First-principles data

r2SCAN+D3(BJ) gives Si replacing P (Si$_{P}$) in α-CuP$_2$O$_4$H$_4$ (12.5% Si substitution) a net spin magnetization integrated over the cell of 3 μB and a maximum spin magnetic moment on a single atom of 0.743 μB.
DFT-PBEsol predicts that V6GeAs (space group Pm-3) has a DOS within ~0.4 eV of E$_F$ of 1.103 states/eV per atom and an E$_{mix}$ (ref. V$_3$Ge and V$_3$As, both Pm$\bar{3}$n) of -4.212 meV per atom.
DFT-r2SCAN gives a neutral C interstitial (C$_{i}$) in RuNb$_3$ (space group Fm$\bar{3}$m) (32 atoms per supercell, pure elements as reference) an E$_{form}$ of 0.51 eV.
DFT-HSE06 gives neutral antisite Hf on the Ir sublattice (Hf$_{Ir}$) in PdIrHfSc (space group F$\bar{4}$3m) (supercell size: 32 atoms) a DOS within ~0.4 eV of E$_F$ of 0.605 states/eV per atom.
rev-vdW-DF2 predicts that an atomically thin sheet of Sn$_3$Nb$_2$S$_{10}$ (space group C2/m) (number of layers: 1) has an ionization potential of 6.06 eV.
WC predicts that Al substituting for Cr in rock-salt CrN (space group Fm-3m) (25% Al) (remark: not the ground state) has a DOS within ~0.4 eV of E$_F$ of 0.696 states/eV per atom, a spin polarisation in the vicinity of the Fermi level of 72.56 %, a net spin magnetization integrated over the cell of 7.609 μB and a maximum spin magnetic moment on a single atom of 2.103 μB.
TM predicts that a (110)-oriented In$_2$Ag$_3$Au$_8$ surface (space group Cmmm) (21.0 Å thick layer) has a DOS within ~0.2 eV of E$_F$ of 0.295 states/eV per atom.
DFT-PBEsol gives Sn replacing Ni (Sn$_{Ni}$) in B2 AlNi (1 out of 16) a substitution energy of 3.48 eV.
DFT-PBEsol predicts that TiMoW4PtAl (space group Pm) has a DOS within ~0.4 eV of E$_F$ of 0.884 states/eV per atom, a polycrystalline shear modulus in the Voigt-Reuss-Hill approximation of 112.6 GPa, a polycrystalline Young's modulus (Hill) of 295.4 GPa, a maximum zone-centre phonon frequency ω$_{max}$ of the modelled cell of 347.6 cm-1, an E$_{mix}$ (ref. TiMo$_5$PtAl and TiW$_5$PtAl, both Pmm2) of -0.059 meV per atom and a ν$_H$ of 0.312.
WC predicts that HfGe (space group Fm$\bar{3}$m) has a DOS within ~0.2 eV of E$_F$ of 0.275 states/eV per atom and an avg. Fermi velocity v$_F$ of 4.847 10⁵ m/s.
PBEsol+DMFT predicts that a (100)-oriented FeLaBaO$_4$ surface (space group I4mm) (3.8 Å thick layer) has a largest screened d-shell local moment in the paramagnetic phase of 4.686 μB and a largest instantaneous d-shell moment m$_{inst}$ of 4.715 μB.
DFT-HSE06 gives Cd substituting for Zn in YCuZn (space group P31m) (1 in 9) a DOS within ~0.4 eV of E$_F$ of 0.580 states/eV per atom.
B1WC gives Pb3CdS4 (space group Imm2) a calculated max. energy gap near E$_F$ of 1.575 eV and a calculated energy gap between occupied and unoccupied states of 1.575 eV.
PBEsol+DMFT gives ZrTiSi2Te2 (space group P4mm) a largest screened d-shell local moment in the paramagnetic phase of 0.082 μB and a largest instantaneous d-shell moment m$_{inst}$ of 1.616 μB.
DFT-PBEsol predicts that a (110)-oriented CrRbCl$_3$ surface (space group C2/c) (12.0 Å thick layer) (remark: not the ground state) has a total magnetic moment per atom of 0.80 μ_B/atom.
DFT-r2SCAN predicts that a neutral Co vacancy (V$_{Co}$) (site 5 of 7) in Co$_7$PdSi$_2$Ge$_2$ (space group Pm) (supercell size: 24 atoms) has a DOS within ~0.4 eV of E$_F$ of 0.670 states/eV per atom, a spin polarisation in the vicinity of the Fermi level of -42.89 %, a net spin magnetization integrated over the cell of 10.26 μB and a maximum spin magnetic moment on a single atom of 1.369 μB.